Computed values

1. isolated neutral C–La atom pair, lowest state found, impact parameter b = 0, vs. Ecm: scalar-relativistic Hartree-Fock (remark: not checked against measurements) distance of closest approach (at 1 eV) 1.584 Å, distance of closest approach (at 3 eV) 1.499 Å, distance of closest approach (at 10 eV) 1.337 Å, distance of closest approach (at 30 eV) 1.144 Å, distance of closest approach (at 100 eV) 0.898 Å, distance of closest approach (at 300 eV) 0.657 Å
2. isolated neutral Fe–Sr atom pair, lowest state found, impact parameter b = 0, vs. Ecm: scalar-relativistic PBE0 (remark: not checked against measurements) distance of closest approach (at 1 eV) 2.136 Å, distance of closest approach (at 3 eV) 1.779 Å, distance of closest approach (at 10 eV) 1.499 Å, distance of closest approach (at 30 eV) 1.262 Å, distance of closest approach (at 100 eV) 1.009 Å, distance of closest approach (at 300 eV) 0.800 Å
3. homonuclear pair of neutral scandium atoms in isolation, lowest state found, impact parameter b = 0, vs. Ecm: scalar-relativistic Hartree-Fock (remark: not checked against measurements) distance of closest approach (at 3 eV) 2.075 Å, distance of closest approach (at 10 eV) 1.602 Å, distance of closest approach (at 30 eV) 1.281 Å, distance of closest approach (at 100 eV) 0.960 Å, distance of closest approach (at 300 eV) 0.715 Å, distance of closest approach (at 1000 eV) 0.4842 Å
4. isolated neutral N–Mg atom pair, lowest state found, impact parameter b = 0, vs. Ecm: scalar-relativistic MP2 (remark: not checked against measurements; less sure, as one determinant describes the pair poorly) distance of closest approach (at 10 eV) 1.229 Å
5. an isolated pair of neutral Hg atoms, lowest electronic state found, head-on collision, by centre-of-mass energy: scalar-relativistic ωB97M-V (remark: not checked against measurements) distance of closest approach (at 1 eV) 2.450 Å, distance of closest approach (at 3 eV) 2.188 Å, distance of closest approach (at 10 eV) 1.896 Å, distance of closest approach (at 30 eV) 1.629 Å, distance of closest approach (at 100 eV) 1.330 Å, distance of closest approach (at 300 eV) 1.065 Å
6. isolated neutral Ca–Cd atom pair, lowest state found, impact parameter b = 0, vs. Ecm: scalar-relativistic r2SCAN (remark: not checked against measurements) distance of closest approach (at 1 eV) 2.536 Å, distance of closest approach (at 3 eV) 2.140 Å, distance of closest approach (at 10 eV) 1.738 Å, distance of closest approach (at 30 eV) 1.403 Å, distance of closest approach (at 100 eV) 1.082 Å, distance of closest approach (at 300 eV) 0.825 Å
7. an isolated pair of neutral Ar and In atoms, lowest electronic state found, head-on collision, by centre-of-mass energy: scalar-relativistic MP2 (remark: not checked against measurements) distance of closest approach (at 1000 eV) 0.588 Å, distance of closest approach (at 3000 eV) 0.3973 Å
8. isolated neutral Rb–Tl atom pair, lowest state found, impact parameter b = 0, vs. Ecm: scalar-relativistic MP2 (remark: not checked against measurements) distance of closest approach (at 300 eV) 0.976 Å, distance of closest approach (at 1000 eV) 0.724 Å, distance of closest approach (at 3000 eV) 0.525 Å
9. isolated neutral C–V atom pair, lowest state found, impact parameter b = 0, vs. Ecm: scalar-relativistic r2SCAN (remark: not checked against measurements) distance of closest approach (at 1000 eV) 0.3284 Å, distance of closest approach (at 3000 eV) 0.201 Å
10. isolated neutral Ge–Sb atom pair, lowest state found, impact parameter b = 0, vs. Ecm: scalar-relativistic ωB97M-V (remark: not checked against measurements) distance of closest approach (at 1 eV) 1.879 Å, distance of closest approach (at 3 eV) 1.794 Å, distance of closest approach (at 10 eV) 1.622 Å, distance of closest approach (at 30 eV) 1.399 Å, distance of closest approach (at 100 eV) 1.127 Å, distance of closest approach (at 300 eV) 0.895 Å
11. isolated neutral Tc–La atom pair, lowest state found, impact parameter b = 0, vs. Ecm: scalar-relativistic r2SCAN (remark: not checked against measurements; r2SCAN's free Tc atom has a configuration that isn't the lowest in CCSD(T); r2SCAN's free La atom has a configuration that isn't the lowest in CCSD(T)) distance of closest approach (at 1 eV) 1.725 Å, distance of closest approach (at 3 eV) 1.679 Å, distance of closest approach (at 10 eV) 1.571 Å, distance of closest approach (at 30 eV) 1.412 Å, distance of closest approach (at 100 eV) 1.189 Å
12. an isolated pair of neutral Ti and Ba atoms, lowest electronic state found, head-on collision, by centre-of-mass energy: scalar-relativistic r2SCAN (remark: not checked against measurements; r2SCAN's free Ti atom has a configuration that isn't the lowest in CCSD(T)) distance of closest approach (at 1 eV) 2.090 Å, distance of closest approach (at 3 eV) 1.938 Å, distance of closest approach (at 10 eV) 1.693 Å, distance of closest approach (at 30 eV) 1.434 Å, distance of closest approach (at 100 eV) 1.133 Å
13. isolated neutral Ga–W atom pair, lowest state found, impact parameter b = 0, vs. Ecm: scalar-relativistic MP2 (remark: not checked against measurements; lacks spin-orbit coupling, which matters here; less sure, as one determinant describes the pair poorly) distance of closest approach (at 10 eV) 1.623 Å
14. isolated neutral As–Pb atom pair, lowest state found, impact parameter b = 0, vs. Ecm: scalar-relativistic LDA (remark: not checked against measurements; lacks spin-orbit coupling, which matters here) distance of closest approach (at 1 eV) 1.863 Å, distance of closest approach (at 3 eV) 1.793 Å, distance of closest approach (at 10 eV) 1.641 Å, distance of closest approach (at 30 eV) 1.435 Å, distance of closest approach (at 100 eV) 1.174 Å
15. isolated neutral Ge–Bi atom pair, lowest state found, impact parameter b = 0, vs. Ecm: scalar-relativistic r2SCAN (remark: not checked against measurements) distance of closest approach (at 300 eV) 0.940 Å, distance of closest approach (at 1000 eV) 0.697 Å, distance of closest approach (at 3000 eV) 0.510 Å
16. isolated neutral Zr–Cs atom pair, lowest state found, impact parameter b = 0, vs. Ecm: scalar-relativistic Hartree-Fock (remark: not checked against measurements) distance of closest approach (at 1 eV) 2.773 Å, distance of closest approach (at 3 eV) 2.363 Å, distance of closest approach (at 10 eV) 1.980 Å, distance of closest approach (at 30 eV) 1.645 Å, distance of closest approach (at 100 eV) 1.294 Å, distance of closest approach (at 300 eV) 0.988 Å